{"formula": "NaCuThS3", "sg": "Cmcm", "xc": "r2SCAN", "bulk over shear modulus": 2.03, "longitudinal sound speed [km/s]": 3.57, "transverse sound speed [km/s]": 1.95, "mean sound speed [km/s]": 2.17, "Debye temperature [K]": 228, "minimum lattice thermal conductivity [W/(m K)]": 0.52}